Calculated properties

## wurtzite GaN (P63mc), Mn_Ga-Mg_Ga complex, charge 0, spin 3/2, about Cs symmetry, nucleus: Ga with 4 N at 1.93 to 2.01 Å, 3.18 Å from the atom with the most spin
r2SCAN on HSE06 geometries results
remark: the isotropic part lacks core polarization; in a test radical the isotropic part was over 25% off the all-electron value
⁶⁹Ga isotropic hyperfine coupling: 19.4 MHz
b(⁶⁹Ga) (axial hf term, A∥ = a + 2b): 1.00 MHz

## InGaZnO4 (amorphous, low density, 5.24 g/cm³), O atom (bonded to 2 In and 2 Zn; 2.87 Å from the defect) at an O vacancy holding one H (charge -1; as H on metal; the missing O was bonded to 2 In and 1 Zn; nearest metals In at 1.5 Å, In at 1.8 Å, Zn at 2.1 Å, Ga at 3.3 Å and Zn at 3.5 Å)
HSE06 on r2SCAN geometries results
remark: such values missed their lab check; a learned potential made the glass; it may ionize in a larger cell; metals trap two of the electrons, and in HSE06 such forms are almost never as stable as charge +1
¹⁷O quadrupolar coupling constant C_Q: -1.18 MHz

## sapphire (Al2O3), Y_Al-C_Al complex, charge 0, spin 1/2, about C1 symmetry, nucleus: O with 4 Al at 1.85 to 1.98 Å, 2.5 Å from the atom with the most spin
r2SCAN on HSE06 geometries results
quadrupolar coupling constant χ of oxygen-17: 2.47 MHz
atomic spin population (Voronoi partitioning): 0.025 electrons

## interstitial N inside the layer in free-standing monolayer 2H-MoSe2
dielectric-dependent range-separated hybrid r2SCAN results
remark: the same atoms are lower as another defect; a charge is only barely stable; such values missed their lab check
acceptor level (0/−1) above Ev: 2.30 eV
acceptor level (0/−1) below Ec: 0.14 eV
Fermi-level position of the 0/-1 charge-state transition, with the vacuum level as zero: -3.69 eV

## amorphous In-Ga oxide (In:Ga = 1:1), In atom (neighbours O at 2.05, 2.06 and 2.08 Å; nearest metal In at 3.19 Å; 1.56 Å from the defect) with the most spin in its sphere at an O vacancy with one H 3.4 Å away (charge 0; as H on metal; the missing O was bonded to 3 In and 1 Ga; the metals nearest to the vacant site are In at 1.6 Å, Ga at 2.2 Å, In at 2.3 Å, In at 3.3 Å and Ga at 3.6 Å)
LAK on r2SCAN geometries results
remark: not checked against measurements; a learned potential made the glass; the isotropic part lacks core polarization; this form is never the stable one in HSE06
isotropic hyperfine constant A_iso of ¹¹⁵In: 3383 MHz
principal ¹¹⁵In hyperfine coupling constant of least magnitude: 3277 MHz
middle eigenvalue of the In-115 hyperfine matrix (ordered by magnitude): 3278 MHz
¹¹⁵In hyperfine interaction along the principal axis of strongest coupling: 3593 MHz

## non-crystalline Ga-Zn oxide of metal composition Ga:Zn = 1:1, O atom (bonded to 1 Ga and 2 Zn; 3.70 Å from the defect) at an O vacancy holding one H (charge +1; as H on metal; the missing O was bonded to 1 Ga and 3 Zn; nearest metals Zn at 2.0 Å, Zn at 2.0 Å, Ga at 2.1 Å, Zn at 2.1 Å and Ga at 3.2 Å)
LAK on r2SCAN geometries results
remark: such values missed their lab check; a learned potential made the glass
¹⁷O quadrupolar coupling constant C_Q: 2.88 MHz

## gas-phase ligand-exchange reaction SiBr4 + GeH4 → SiHBr3 + GeH3Br
ωB97X-D3(BJ) results
activation entropy at 298 K and 1 bar relative to the separated reactants on the singlet surface: -133.4 J/(mol K)
zero-point vibrational energy contribution to the enthalpy of activation from separated reactants along the singlet path: 5.7 kJ mol⁻¹

## (0001) surface of β-Si3N4 bearing 6.0 NH2 and 6.0 NH per square nanometer, band of the scissor of NH2 bonded to Si (one mode per cell) at the reacting site after the step N-Hf(NH2)(NMe2)2* + NH3 → N-Hf(NH2)2(NMe2)* + HNMe2 (earlier: Hf(NMe2)4 binds at N-H and loses NMe2 as HNMe2, then NH3 replaces the grafted group's NMe2 with NH2, releasing HNMe2), 1.5 nm² per periodic cell
DFT (PBEsol) results
remark: not checked against measurements; another conformer than in r2SCAN+rVV10; the product may have lower forms
infrared intensity per cell for polarization perpendicular to the surface: 0.5 km/mol

## non-crystalline Ga-Zn oxide of metal composition Ga:Zn = 5:1, O atom (bonded to 2 Ga and 1 Zn; 3.71 Å from the defect) at an O vacancy (charge 0; the missing O was bonded to 3 Ga; nearest metals Ga at 1.5 Å, Ga at 1.6 Å, Ga at 2.2 Å, Ga at 3.1 Å and Zn at 3.5 Å)
DFT (r2SCAN) results
remark: not checked against measurements; a learned potential made the glass; with the core hole its sign may differ
initial-state oxygen 1s core-electron binding energy minus its mean value in the film without defects: -0.43 eV
initial-state O 1s core-level binding energy shift relative to the same atom in the defect-free structure: -0.17 eV

## GeCl4 adsorbate on a bare m-ZrO2(-111) slab, undissociated, 0.75 molecules/nm²
ωB97M-V//r2SCAN+rVV10 results
remark: not checked against measurements; at best metastable, as a reacted form is lower in r2SCAN+rVV10
adsorption energy E_ads (negative = exothermic): -1.87 eV

## N on Si's site with added H near the interface of pseudomorphic Si0.75Ge0.25 on Si(001), depth in Si0.75Ge0.25 = 0.3 Å, relative to interface 1
DFT (r2SCAN) results
remark: one site in one model; the passivant doesn't stay bonded at the defect; this method missed its lab check
d(Ge-H), q = 0: 1.516 Å
ν̃_harm(Ge-H), charge state 0: 2157 cm-1
anharmonic Ge–H stretching frequency, charge state 0: 2051 cm-1
harmonic Ge-D stretch wavenumber at charge state 0: 1536 cm-1
anharmonic Ge-deuterium stretching vibrational frequency in the 0 charge state: 1484 cm-1

## O-vacancy defect in an a-In-Ti-O film composition of In:Ti = 5:1 (atomic), average of 3 sites, O surrounded by 3 In + 1 Ti
hybrid DFT (HSE06) results
remark: a learned potential made the glass; not checked against measurements; the RPA puts such levels lower in energy; single trapped electrons weren't searched, and may be lower in hybrids; leaves out sites that trap nothing; some of its traps are shallow in r2SCAN, and may ionise in a larger cell
transition level (+2/0) below Ec: -0.58 eV
Ec − E(+2/0), both charge states taken after any downhill hop: -0.69 eV
+2/0 transition level below the conduction band, with both charges kept at one site: -0.24 eV

## vacancy-compensated Y-doped Pca2₁ Hf0.5Zr0.5O2, Y on 12.5% of cation sites and vacancies on 3.12% of O sites, (001) film, biaxial strain ε = 0%, one Hf14Zr14Y4O62 quasirandom cell, lowest-lying unconstrained +P to −P path found, 32 f.u.
DFT (PBEsol) results
remark: not checked against measurements
polarization reversal barrier: 56.3 meV per formula unit

## perovskite-type BaTiO3 in which sodium replaces 2 of the barium atoms and tantalum replaces 2 of the titanium atoms in 8 formula units, Cm (No. 8), single SQS cell at zero stress, a ≤ b ≤ c in the pseudocubic setting
DFT-LDA results
remark: not checked against measurements; includes local shifts around the defects
mean Ti polar displacement along the a axis: 0.060 Å
mean Ti polar displacement ⟨ub⟩: 0.060 Å
mean Ti polar displacement along the c axis: 0.132 Å

## zincblende GaAs (F-43m), Ga_As-Ga_As complex, charge 0, spin 1, about Cs symmetry, nucleus: Ga with 4 Ga at 2.40 to 2.57 Å, part of the defect and with the most spin, mean of 2 alike
r2SCAN on HSE06 geometries results
remark: the ground state is unsure
atomic spin population (Voronoi partitioning): 0.232 electrons

## dissociation of adsorbed cyclo[C(CH2CH3)(SiI3)CHCHCHCH] into cyclo[C(CH2CH3)(SiI2)CHCHCHCH]* and I* on Co/Si-terminated CoSi2(110)
r2SCAN+rVV10//rev-vdW-DF2 results
remark: the same calculation in rev-vdW-DF2 missed its lab check; further bonds break past the saddle
transition-state energy relative to the adsorbed reactant: 0.27 eV
saddle-point energy with respect to the gaseous reactant: -1.04 eV

## Ga7AlAs8 (F-43m), Zr_Al, atomically ordered alloy
r2SCAN with HSE06 band edges results
remark: this method missed its lab check on levels
zero-phonon transition energy for hole capture by the q = 0 defect: 1.12 eV
dFC (hole capture, initial charge state 0): 0.08 eV
emission FWHM at 300 K for hole capture in charge state 0: 0.15 eV

## amorphous InGaZnO_x (In/Ga/Zn molar ratio 1/2/1), O atom (bonded to 2 Ga and 1 Zn; 3.24 Å from the defect) at an O vacancy holding one H (charge -1; as H on metal; the missing O was bonded to 2 Ga and 1 Zn; nearest metals Ga at 1.4 Å, Ga at 2.1 Å, Zn at 2.6 Å, Ga at 2.9 Å and Ga at 3.1 Å)
LAK on r2SCAN geometries results
remark: such values missed their lab check; a learned potential made the glass; it may ionize in a larger cell; metals trap two of the electrons, and in HSE06 such forms are almost never as stable as charge +1
¹⁷O quadrupolar coupling constant C_Q: 5.04 MHz

## the reaction SiCl3N(CH3)2* → N(CH3)2* + SiCl3* on Si-terminated ZrSi2(021) (axes c < a < b)
optB88-vdW//rev-vdW-DF2 results
remark: the same calculation in rev-vdW-DF2 missed its lab check; a lower path, on which other bonds change too, may exist; only an estimate, as no saddle converged
transition-state energy relative to the adsorbed reactant: 1.42 eV
saddle-point energy with respect to the gaseous reactant: 0.61 eV

## a single W adatom on two layers of pseudomorphic Ta on Mo(110)
transition-state theory on r2SCAN+rVV10 results
remark: not checked against measurements; the added element's arrangement is assumed
jump rate per path along the easiest diffusion direction at 25 °C: 42 s⁻¹
jump rate per path along the easiest diffusion direction at 100 °C: 5900 s⁻¹
jump rate per path along the easiest diffusion direction at 250 °C: 1.6e+06 s⁻¹
jump rate per path along the easiest diffusion direction at 400 °C: 3.6e+07 s⁻¹

## CuAu-I GaAlAs2, Co_i, ordered alloy, under the most favorable growth conditions for the defect, Δμ_Co = -0.17 eV relative to the elemental phase
r2SCAN with HSE06 band edges results
remark: a lower state may be missing; not checked against measurements
formation energy at the VBM for charge state +2: 1.32 eV
formation energy at the VBM for charge state +1: 0.99 eV
formation energy at the VBM for charge state 0: 2.63 eV
formation energy at the VBM for charge state -1: 4.37 eV
formation energy with the Fermi level at midgap: 1.91 eV

## bare anatase TiO2(101), Si atom (in F3Si; bonded to 3 F, and to O of the surface) of reacted SiF4 (split into F3Si (on O and Ti) and F (on Ti)), coverage 0.86 per nm²
HSE06 ΔSCF on r2SCAN+rVV10 geometries results
remark: its lab check passed, but had no case like this; other products may be lower
EB(Si 2p3/2) (adsorbate-free surface E_vac = 0, calibrated to one experimental line): 109.60 eV

## Ga2O3 in the amorphous phase, O atom (bonded to 3 Ga at 1.79 to 1.94 Å), melt-quench model no. 8, without defects
LAK on r2SCAN geometries results
remark: such values missed their lab check; a learned potential made the glass
¹⁷O quadrupolar coupling constant C_Q: 4.38 MHz

## diamond cubic Si (Fd-3m), Au on Si's site next to Sb on Si's site, charge 0, spin 1, about C3v symmetry, nucleus: Sb with 3 Si at 2.52 to 2.53 Å and 1 Au at 2.62 Å, part of the defect, 2.62 Å from the atom with the most spin
hybrid DFT (HSE06) results
remark: the ground state is unsure
f-projected spin magnetization within the atom's PAW sphere: 0.001 electrons